DFT results

crystal, case, method, remark, BE(Hf 4f7/2) relative to E_vac of the surface prior to adsorption (single-line experimental calibration) [eV]
amorphous HfO2 surface at a coverage of 6.7 F atoms per nm², "surface Hf atom (bonded to 3 O and 3 F, and to P of the adsorbate; 2.7 Å below the adsorbate-free surface's top heavy atom) beside intact adsorbed PH3, areal coverage of 0.84 per square nanometer", HSE06 ΔSCF on r2SCAN+rVV10 geometries, "its lab check passed, but had no case like this; one small patch, and a learned potential made the glass; the surface is metastable, as it has a lower form; its calibration, in a metal, may not carry over; a bond of the surface opens; less sure for a transition metal in a compound", 22.49
"amorphous SiO2 (OSiMe3: 2.1 nm⁻², OH: 2.1 nm⁻²)", "Hf atom (bonded to 4 Br, and to 2 O of the surface) of intact adsorbed HfBr4, areal coverage of 0.69 per square nanometer", PBEsol ΔSCF on r2SCAN+rVV10 geometries, "its lab check passed, but had no case like this; one small patch, and a learned potential made the glass; the surface is metastable, as it has a lower form; its calibration, in a metal, may not carry over; less sure for a transition metal in a compound", 21.53
clean β-Si3N4(10-10) slab, "Hf atom (in C6H17HfN3; bonded to 3 N, and to 2 N of the surface) of reacted Hf(NMe2)4 (split into C6H17HfN3 (on N and Si), H (on N) and C2H6N (on Si)), areal coverage of 0.76 per square nanometer", HSE06 ΔSCF on r2SCAN+rVV10 geometries, "its lab check passed, but had no case like this; its calibration, in a metal, may not carry over; other products may be lower; less sure, as electrons probably drifted into a level that the hole pulls down; less sure for a transition metal in a compound", 22.12